Computed values

Compound & Space group & Method & Result \\
\hline
LaNi2Si2N & I4/mmm, no. 139 & r²SCAN & average Bader charge of La 1.68 e; average Bader charge of Ni -0.57 e; average Bader charge of Si 0.89 e; average Bader charge of N -2.31 e \\
ScNi3 & R-3m & r²SCAN & average Bader charge of Sc 1.57 e; average Bader charge of Ni -0.52 e \\
FrK3Se2 & Pmc21 & r2SCAN+rVV10 & average Bader charge of Fr 0.71 e; average Bader charge of K 0.77 e; average Bader charge of Se -1.52 e \\
ordered Hg0.75Cd0.25H & Immm, no. 71 & r2SCAN+rVV10 & average Bader charge of Hg -0.10 e; average Bader charge of Cd 0.33 e; average Bader charge of H -0.01 e \\
Cs2Mn3S4 & Ibam, no. 72 & r2SCAN+rVV10 & average Bader charge of Cs 0.80 e; average Bader charge of Mn 1.13 e; average Bader charge of S -1.25 e \\
Mg2AlSn & P21/m & r²SCAN & average Bader charge of Mg 1.50 e; average Bader charge of Al -0.67 e; average Bader charge of Sn -2.33 e \\
UBiSb & P4/nmm & r2SCAN+rVV10 & average Bader charge of U 1.47 e; average Bader charge of Bi -0.37 e; average Bader charge of Sb -1.10 e \\
Fe3Rh4Zn & Pmmm, no. 47 & r²SCAN & average Bader charge of Fe 0.71 e; average Bader charge of Rh -0.63 e; average Bader charge of Zn 0.42 e \\
AgGa5Sn & P4/mmm, no. 123 & r²SCAN & average Bader charge of Ag -0.25 e; average Bader charge of Ga 0.02 e; average Bader charge of Sn 0.13 e \\
C8H8N2O2 & P-1, no. 2 & r2SCAN+rVV10 & average Bader charge of C 0.07 e; average Bader charge of H 0.07 e; average Bader charge of O -0.53 e; average Bader charge of N -0.04 e \\
AlTi2VO6 & P1, no. 1 & r2SCAN+U & average Bader charge of Al 2.59 e; average Bader charge of Ti 2.18 e; average Bader charge of V 1.62 e; average Bader charge of O -1.43 e \\
Ca2NiGa & R3m, no. 160 & r2SCAN+rVV10 & average Bader charge of Ca 1.08 e; average Bader charge of Ni -1.28 e; average Bader charge of Ga -0.88 e \\
Ba2Eu2BiAsO & I4mm, no. 107 & r2SCAN+rVV10 & average Bader charge of Ba 1.27 e; average Bader charge of Eu 1.33 e; average Bader charge of Bi -1.83 e; average Bader charge of As -1.91 e; average Bader charge of O -1.46 e \\
C12H15Cl2CoN4O & P-1 & r2SCAN+rVV10 & average Bader charge of Co 1.29 e; average Bader charge of C 0.24 e; average Bader charge of O -1.23 e; average Bader charge of N -1.22 e; average Bader charge of H 0.22 e; average Bader charge of Cl -0.69 e \\
Y2CoCdC & P4/mmm, no. 123 & r²SCAN & average Bader charge of Y 1.65 e; average Bader charge of Co -0.22 e; average Bader charge of Cd -1.36 e; average Bader charge of C -1.71 e \\
Pd2Pt5Si3 & Cmc2_1, no. 36 & r²SCAN & average Bader charge of Pd -0.06 e; average Bader charge of Pt -0.88 e; average Bader charge of Si 1.50 e \\